Computed values

A Zn atom (bonded to 5 O; to 4 O without the defect; 2.62 Å from the defect) at interstitial H (charge -1; as a hydroxyl; nearest metals Zn at 2.5 Å, Zn at 2.6 Å, In at 2.7 Å, In at 2.8 Å and In at 2.9 Å) in amorphous In-Zn-O with In:Zn = 2:1 was studied in r2SCAN (remark: not checked against measurements; a learned potential made the glass; metals trap two of the electrons, and in HSE06 such forms are almost never as stable as charge +1; includes a lasting rearrangement of the glass; without the cell's charged background, about 0.2 eV higher per unit of positive charge; with the core hole its sign may differ), where its initial-state Zn 1s core-level binding energy shift relative to the Zn average in the defect-free film equals -0.29 eV and its initial-state Zn 1s core-level binding energy shift relative to the same atom in the defect-free structure equals -0.44 eV. Within ωB97M-V//ωB97X-D3(BJ), the gas-phase dissociative ionization e⁻ + IrCp(CO)(thf) → IrCp(CO)⁺ + THF + 2 e⁻ (thf: tetrahydrofuran) (remark: not checked against measurements) is found to have a thermochemical threshold E_th(0 K) of 8.04 eV. The etch step (*Ge)SiH2F + HF(g) → *GeH + SiH2F2(g) (HF breaking the last Si-Ge back bond) on H/Ge(111) at a coverage of one H on every top-layer Ge atom (1.25 nm² supercell) was studied in HSE06-D3(BJ)//r2SCAN+rVV10 with a CCSD(T) cluster correction (remark: not checked against measurements), where its ΔE_ads prior to reaction (< 0 when bound) equals -0.26 eV, its E(separated products) − E(separated reactants) equals -1.15 eV, its relative energy of the adsorbed product state (separated reactants = 0) equals -1.28 eV and its E_des of the gaseous product equals 0.14 eV. Within PBEsol ΔSCF on r2SCAN+rVV10 geometries, a surface Hf atom (bonded to 5 O, and to O of the adsorbate; 1.4 Å below the adsorbate-free surface's top heavy atom) beside reacted atomic O (turned into H2NO (with NH2 from the slab, on Hf)) on aminated (001) surface of monoclinic HfO2 with 3.8 bridging NH2 and 3.8 bridging OH groups per nm² (areal coverage of 0.95 per square nanometer) (remark: its lab check passed, but had no case like this; the surface is metastable, as it has a lower form; its calibration, in a metal, may not carry over; other products may be lower; less sure for a transition metal in a compound) is found to have a binding energy E_b of the hafnium 4f7/2 level with respect to the vacuum level of the surface without adsorbates (calibrated to one measured line) of 20.29 eV.